- zinc-blende SiC, -1.2% biaxial strain in the (001) plane: revTPSS effective mass of electrons 0.28 m_e; vs experiment: unstrained SiC (zincblende, F-43m): electron mass 0.31 m_e